Calculated properties

Crystal, Symmetry, Case, Method, Result, measured
MgCd3Se4, C2/m, +1% uniaxial strain along [100], r2SCAN, theoretical smallest direct gap 0.536 eV, -
ScOCl, C2/m, -, HSE06+D3(BJ), theoretical smallest direct gap 5.873 eV, -
alpha-quartz GeO2, -, +1.5% strain applied along the [1-100] axis, LDA, theoretical smallest direct gap 3.533 eV, "unstrained GeO2 (hexagonal, quartz type, P3121): band gap 6.6 eV"
BaSrGeAs2, P21, -, r2SCAN0, theoretical smallest direct gap 1.938 eV, -
SnCd3SeTe3, R3m, -, r2SCAN, theoretical smallest direct gap 1.440 eV, -
Si2H8NO2P, P21/c, -, LDA, theoretical smallest direct gap 3.136 eV, -
C10H22, P-1, at 2 GPa, CAM-B3LYP, theoretical smallest direct gap 11.63 eV, -
CsO2Cl, Cmcm, "biaxial ε_∥ = -1.5%, (100) plane", r2SCAN0, theoretical smallest direct gap 5.572 eV, -
AgLi2AsTe4, I-42m, -, HSE06, theoretical smallest direct gap 1.020 eV, -
Mg3Cd3Se2Te4, P3m1, -, HSE06, theoretical smallest direct gap 1.747 eV, -
Li4CdN2, C2/m, -1.2% biaxial strain in the (0001) plane, HSE06, theoretical smallest direct gap 2.363 eV; hole mass (harmonic mean over directions) 1.099 m_e; median energy of the optical transitions 4.820 eV, -
ZnS, P63mc, -, SOGGA11, theoretical smallest direct gap 2.091 eV, "ZnS (zincblende, F-43m): band gap 3.8 eV (direct)"